Compound	Symmetry	Case	experiment	Theory	Result
AsP	R3m	-	-	DFT-PBEsol	a 3.640 angstrom; unit cell dimension c 9.560 angstrom; ρ 4.810 g/cc; mean distance to the closest neighbouring atom 2.434 angstrom; mean P–neighbor distance (3 nearest neighbors) 2.434 angstrom
AuFeSe2	R3m	-	-	DFT-PBE	a 4.115 angstrom; unit cell dimension c 19.84 angstrom; ρ 7.036 g/cc; mean distance to the closest neighbouring atom 2.431 angstrom; minimum atomic pair distance r_min 2.337 angstrom
Cu3InO2	P2	-	-	DFT-PBE	a 4.650 angstrom; unit-cell edge length b 4.396 angstrom; unit cell dimension c 9.686 angstrom; ρ 5.778 g/cc; mean distance to the closest neighbouring atom 1.942 angstrom; ∠(a, c) of the conventional cell 101.6 °
Lu3N5Sc2	R-3m	O-for-N substitution (O_{N}) (site 1 of 3), 20% O-doped	-	DFT-PBE	a 3.292 angstrom; unit cell dimension c 40.20 angstrom; mean dopant–neighbour distance over the 6 closest atoms 2.400 angstrom; relative change in mean atomic volume -0.709 %
AlBi3Ga2	P3m1	Mg-for-Al substitution (Mg_{Al}), on 1 of 4 sublattice sites	-	DFT-PBEsol	a 4.488 angstrom; unit cell dimension c 11.03 angstrom; mean dopant–neighbour distance over the 4 closest atoms 2.803 angstrom; relative change in mean atomic volume 0.614 %
B4FeMg	P6/mmm	-	-	DFT-PBE	a 3.000 angstrom; unit cell dimension c 6.609 angstrom; ρ 3.978 g/cc; mean distance to the closest neighbouring atom 1.953 angstrom; minimum atomic pair distance r_min 1.732 angstrom
ordered In0.5Ga0.5P	P3m1	Pb-for-In substitution (Pb_{In}) (site 1 of 2), on 1 of 8 sublattice sites	-	DFT-PBEsol	a 8.035 angstrom; unit cell dimension c 6.549 angstrom; mean dopant–neighbour distance over the 4 closest atoms 2.656 angstrom; relative change in mean atomic volume 0.977 %
Cl6Cs2Te	Fm-3m	-	a = 10.47 Å (K2PtCl6 type (J1_1))	DFT (LDA)	a 10.09 angstrom
ordered Zn0.2Cd0.8Se	Cm	-	-	DFT-PBE	a 7.470 angstrom; unit-cell edge length b 4.321 angstrom; unit cell dimension c 17.86 angstrom; ρ 5.293 g/cc; mean distance to the closest neighbouring atom 2.622 angstrom; mean Zn–neighbor distance (4 nearest neighbors) 2.561 angstrom
MoSSe	P-6m2	-0.75% biaxial strain in the (0001) plane	-	rev-vdW-DF2	a 3.185 angstrom; unit cell dimension c 12.78 angstrom
MoNbS4	P-6m2	Re-for-Mo substitution (Re_{Mo}), +3% (0001) epitaxial strain, dopant fraction 1/4	-	rVV10	a 3.323 angstrom; unit cell dimension c 12.17 angstrom; mean dopant–neighbour distance over the 6 closest atoms 2.439 angstrom; relative change in mean atomic volume -0.854 %
MoN	P63/mmc	O-for-N substitution (O_{N}), 6.25% O-doped	-	DFT-PBEsol	a 2.832 angstrom; unit cell dimension c 11.34 angstrom; mean dopant–neighbour distance over the 6 closest atoms 2.211 angstrom; relative change in mean atomic volume 0.350 %
NiPt3Si4	Pm	As-for-Si substitution (As_{Si}) (next to 1 Ni, 5 Pt and 2 Si), 25% As-doped	-	DFT-r2SCAN	a 5.619 angstrom; unit-cell edge length b 3.573 angstrom; unit cell dimension c 5.948 angstrom; mean dopant–neighbour distance over the 8 closest atoms 2.655 angstrom; relative change in mean atomic volume 4.248 %
Al2GaLi3O6	C2/m	-	-	DFT-PBEsol	a 4.924 angstrom; unit-cell edge length b 8.528 angstrom; unit cell dimension c 5.034 angstrom; ρ 3.998 g/cc; mean distance to the closest neighbouring atom 1.967 angstrom; ∠(a, c) of the conventional cell 109.0 °
baddeleyite O2Ti	-	-	density 4.72 g/cm³ (akaogiite)	DFT-PBE	a 4.855 angstrom; unit-cell edge length b 4.907 angstrom; unit cell dimension c 5.102 angstrom; ρ 4.435 g/cc; mean distance to the closest neighbouring atom 1.910 angstrom; ∠(a, c) of the conventional cell 100.2 °
2H-Te2W	-	-	Te2W (Pmn21): density 9.4 g/cm³	rev-vdW-DF2	a 3.542 angstrom; unit cell dimension c 14.16 angstrom; ρ 9.477 g/cc; mean distance to the closest neighbouring atom 2.737 angstrom; average interlayer distance d 7.079 angstrom
La2Sb	I4/mmm	-	a = 4.626, c = 18.06 Å (powder, 298 K, X-ray diffraction), density 6.87 g/cm³ (298 K, X-ray density)	DFT-PBE	a 4.653 angstrom; unit cell dimension c 18.23 angstrom; ρ 6.722 g/cc; mean distance to the closest neighbouring atom 3.323 angstrom; minimum atomic pair distance r_min 3.290 angstrom
GeO4PbSr	P212121	N-for-O substitution (N_{O}) (site 1 of 4), on 1 of 16 sublattice sites	-	DFT-PBE	a 6.073 angstrom; unit-cell edge length b 7.400 angstrom; unit cell dimension c 10.15 angstrom; d_avg (doped site to nearest atom) 1.862 angstrom; relative change in mean atomic volume 0.266 %
B1 PY	-	Ba-for-Y substitution (Ba_{Y}), on 1 of 16 sublattice sites	-	DFT-r2SCAN	a 5.736 angstrom; mean dopant–neighbour distance over the 6 closest atoms 3.006 angstrom; relative change in mean atomic volume 2.839 %
MgZnSi2N4	P21	-	-	DFT-PBEsol	a 5.253 angstrom; unit-cell edge length b 5.021 angstrom; unit cell dimension c 6.348 angstrom
ordered WGe0.5Si1.5	P2/m	Zn-for-Ge substitution (Zn_{Ge}), on 1 of 4 sublattice sites	-	DFT-r2SCAN	a 4.578 angstrom; unit-cell edge length b 4.570 angstrom; unit cell dimension c 7.926 angstrom; mean dopant–neighbour distance over the 10 closest atoms 2.653 angstrom; relative change in mean atomic volume -0.129 %
InN	-	thin film exposing the (110) face, film thickness ~8 Å	-	DFT-PBEsol	a 3.288 angstrom; unit-cell edge length b 4.650 angstrom; mean distance to the closest neighbouring atom 2.259 angstrom; thickness between the outermost atoms 6.507 angstrom
LaO8Ta2Y	P2	-	-	DFT-PBEsol	a 5.198 angstrom; unit-cell edge length b 5.555 angstrom; unit cell dimension c 5.379 angstrom
AlN5Sc3Y	R3m	C-for-N substitution (C_{N}) (site 1 of 5), on 1 of 15 sublattice sites	-	DFT-PBE	a 3.201 angstrom; unit cell dimension c 39.23 angstrom; mean dopant–neighbour distance over the 6 closest atoms 2.347 angstrom; relative change in mean atomic volume 0.745 %